First-principles data

According to harmonic transition-state theory on optB88-vdW//rev-vdW-DF2, Ru(CH₂CHCH₂)₂* → Ru(CH₂CHCH₂)* + CH₂CHCH₂* on Ru(0001) (remark: the same calculation in rev-vdW-DF2 missed its lab check on barriers; the barrier may be far too high, as the path may not begin at the reactant's lowest pose) has a log10 of the forward rate constant in s⁻¹ at 200 °C of 7.3, a log10 of the forward rate constant in s⁻¹ at 300 °C of 8.3, a log10 of the forward rate constant in s⁻¹ at 400 °C of 9.1 and a log10 of the reverse reaction rate per site in s⁻¹ at unit coverages and 300 °C of 6.0.
According to harmonic transition-state theory on optB88-vdW//rev-vdW-DF2, the fragmentation of adsorbed CH₂NH₂ into CH₂ and NH₂ adspecies on Si-terminated NiSi₂(111) (remark: the same calculation in rev-vdW-DF2 missed its lab check on barriers) has a log10 of the forward rate constant in s⁻¹ at 200 °C of 3.6, a log10 of the forward rate constant in s⁻¹ at 300 °C of 5.2, a log10 of the forward rate constant in s⁻¹ at 400 °C of 6.3 and a log10 of the reverse reaction rate per site in s⁻¹ at unit coverages and 300 °C of 1.6.
At the harmonic transition-state theory on optB88-vdW//rev-vdW-DF2 level, the elementary step SiH₂OC(CH₃)(CHC(CH₃)(O))(ads) → acac(ads) + SiH₂(ads) on the Ni(111) surface (acac: acetylacetonate) (remark: the same calculation in rev-vdW-DF2 missed its lab check on barriers; the saddle has no imaginary mode on a rigid slab) shows a log10 of the forward rate constant in s⁻¹ at 200 °C of 6.6, a log10 of the forward rate constant in s⁻¹ at 300 °C of 7.8, a log10 of the forward rate constant in s⁻¹ at 400 °C of 8.6 and a log10 of the reverse reaction rate per site in s⁻¹ at unit coverages and 300 °C of 10.3.
According to harmonic transition-state theory on r²SCAN+rVV10//rev-vdW-DF2, the elementary step CH₃NH* → CH₃* + NH* on θ-CuAl₂(001) with Al termination (remark: the same calculation in rev-vdW-DF2 missed its lab check on barriers) has a log10 of the forward rate constant in s⁻¹ at 200 °C of -5.6, a log10 of the forward rate constant in s⁻¹ at 300 °C of -2.2, a log10 of the forward rate constant in s⁻¹ at 400 °C of 0.3 and a log10 of the reverse reaction rate per site in s⁻¹ at unit coverages and 300 °C of -11.2.
According to harmonic transition-state theory on rev-vdW-DF2, the reaction SiH2OH* → SiHOH* + H* on Ru/Si-terminated CsCl-type RuSi(110) (remark: this method missed its lab check on barriers) has a log10 of the forward rate constant in s⁻¹ at 200 °C of 8.8, a log10 of the forward rate constant in s⁻¹ at 300 °C of 9.7, a log10 of the forward rate constant in s⁻¹ at 400 °C of 10.3 and a log10 of the reverse reaction rate per site in s⁻¹ at unit coverages and 300 °C of 10.6.
At the harmonic transition-state theory on RPBE//rev-vdW-DF2 level, the fragmentation of adsorbed Al(C₂H₅)F₂ into AlF₂ and C₂H₅ adspecies on Al-terminated Al₃Ta(110) shows a log10 of the forward rate constant in s⁻¹ at 200 °C of 3.3, a log10 of the forward rate constant in s⁻¹ at 300 °C of 5.0, a log10 of the forward rate constant in s⁻¹ at 400 °C of 6.2, a log10 of the reverse reaction rate per site in s⁻¹ at unit coverages and 300 °C of 9.9 and a common logarithm of the reaction probability per molecule striking the surface from the gas at 300 °C of -1.7.
According to harmonic transition-state theory on RPBE//rev-vdW-DF2, dissociation of adsorbed SiCl₃I into SiCl₃* and I* on Si-terminated C54 TiSi₂(111) (remark: the reactant is unbound in this method, so this means little) has a log10 of the forward rate constant in s⁻¹ at 200 °C of 8.0, a log10 of the forward rate constant in s⁻¹ at 300 °C of 8.8 and a log10 of the forward rate constant in s⁻¹ at 400 °C of 9.4.
According to harmonic transition-state theory on rev-vdW-DF2, the reaction CH3CH* → CH3C* + H* on Si-terminated ZrSi2(021) (axes c < a < b) (remark: this method missed its lab check on barriers) has a log10 of the forward rate constant in s⁻¹ at 200 °C of 6.4, a log10 of the forward rate constant in s⁻¹ at 300 °C of 7.6, a log10 of the forward rate constant in s⁻¹ at 400 °C of 8.4 and a log10 of the reverse reaction rate per site in s⁻¹ at unit coverages and 300 °C of 4.0.